DFT results

Calculations on MnCr2S4 [C2/m] with r²SCAN and PBEsol+U yield a highest polar longitudinal frequency of 379 cm-1.
With r2SCAN, we obtain for Ca2 Ga1 S5 Sc1 [Cmc2₁] a highest polar longitudinal frequency of 423 cm-1.
Calculations on N2 W1 Zn1 [P6₃/mmc] with r2SCAN yield a highest polar longitudinal frequency of 720 cm-1.
With r²SCAN+U and HSE06, we obtain for Er₂Mn₂O₇ pyrochlore a highest polar longitudinal frequency of 714 cm-1.
Calculations on BaAuSeF [Cmme] with r2SCAN yield a highest polar longitudinal frequency of 318 cm-1.
Calculations on Cl4 W1 [P-1] with r²SCAN+U+rVV10 and HSE06 yield a highest polar longitudinal frequency of 395 cm-1.
With r2SCAN, we obtain for Ag1 P1 Sr1 [P6₃/mmc] a highest polar longitudinal frequency of 275 cm-1.
With r²SCAN+U and HSE06, we obtain for Ba1 Cr1 F7 Mg1 [P2₁/c] a highest polar longitudinal frequency of 639 cm-1.
With PBEsol+U, we obtain for CuMoO4-III [P-1] a highest polar longitudinal frequency of 924 cm-1.
With r2SCAN, we obtain for Al1 As1 Se1 Zn1 [R3m] a highest polar longitudinal frequency of 393 cm-1.
Calculations on F4 Fe1 Rb1 [Pbcm] with r²SCAN+U and HSE06 yield a highest polar longitudinal frequency of 652 cm-1.
Calculations on Pt1 S1 Se1 [P2₁/m] with r²SCAN and r²SCAN+rVV10 yield a highest polar longitudinal frequency of 330 cm-1.